Calculated properties

| Compound | Space group | Functional | Result |
|---|---|---|---|
| C12H12O3 | P-1 | r2SCAN + spin-orbit coupling | valence spin splitting 0.00 meV; valence spin splitting coefficient α 0.00 eV Å; conduction spin splitting 0.00 meV; conduction spin splitting coefficient α 0.00 eV Å |
| RbPt3 | Pmmn | r²SCAN | mean Bader charge (Rb) 0.81 e; mean Bader charge (Pt) -0.27 e |
| Cs2PdPo2 | Immm | r2SCAN+rVV10 | mean Bader basin volume (Cs) 40.3 Å³; mean Bader basin volume (Pd) 26.9 Å³; mean Bader basin volume (Po) 46.9 Å³ |
| Nb<sub>3</sub>Co<sub>5</sub> intermetallic | Cmmm | r²SCAN | permittivity at 633 nm (ε1) 9.0; permittivity at 633 nm (ε2) 29 |
| TiVSe<sub>3</sub> (titanium vanadium selenide) | R-3 | r²SCAN | electron density of states mass 5.5 m_e; effective density of conduction states at 300 K 3.2e+20 per cm³; distance to the next conduction band of its spin 0.00 eV; hole mass 0.83 m_e; hole density of states mass 3.1 m_e; effective density of valence states at 300 K 1.4e+20 per cm³ |
| Sc<sub>4</sub>Ge<sub>2</sub>N | I4/mmm | r²SCAN | interband ε2 (3 eV) 9.6; interband ε2 (5 eV) 8.5 |
| C<sub>12</sub>H<sub>30</sub>CdI<sub>10</sub>N<sub>6</sub>O<sub>6</sub> | P-1 | r2SCAN+rVV10 | formation energy -0.43 eV/atom |
| Hg<sub>3</sub>SnTe<sub>2</sub>F<sub>6</sub> | C2/m | r2SCAN+rVV10 | nearest neighbours (Sn–F) 1.98 Å; nearest neighbours (Hg–Te) 2.66 Å |
| ZrZn<sub>22</sub> intermetallic | Fd-3m | r²SCAN | unscreened plasma energy of free electrons 3.64 eV; lowest plasmon 13.68 eV; plasmonic quality −ε1/ε2 at 633 nm 0.35; sunlight absorbed by an opaque piece 28 %; daylight through a 10 nm film 9 %; mean interband ε2 from 800 to 2500 nm 68 |
| Pt<sub>2</sub>RhIn intermetallic | I-4m2 | r²SCAN | colour CIELAB (L*) 83; colour CIELAB (a*) -3; colour CIELAB (b*) 3; colour CIELAB (C*) 4 |
| Rb3Tl2AgCl6 | C2/m | r2SCAN+rVV10 | volume 31.1 Å³/atom |
| Hf<sub>2</sub>ON<sub>2</sub> | P1 | r²SCAN | nearest neighbours (Hf–N) 2.03 Å; nearest neighbours (Hf–O) 2.11 Å |